Ni$_2$Pt$_5$Fe$_2$Si (P4/mmm, No. 123) | PET-OMat-S (machine-learned potential) | lowest optical phonon frequency at Γ (imaginary shown as negative): 29.61 cm^-1
Ni$_2$PtCo$_3$ (P2/m, No. 10) | DFT-PBEsol | lowest optical phonon frequency at Γ (imaginary shown as negative): 102.5 cm^-1
Ti2N2S (Cmc21), -2% uniaxial strain along [001] | DFT-r2SCAN | lowest optical phonon frequency at Γ (imaginary shown as negative): 80.00 cm^-1 | mean high-frequency relative permittivity: 7.240 | directionally averaged long-wavelength refractive index: 2.691
α-KrF2 (I4/mmm), at 1 GPa | SevenNet-l3i5+D3(BJ) (machine-learned potential) | lowest optical phonon frequency at Γ (imaginary shown as negative): 113.3 cm^-1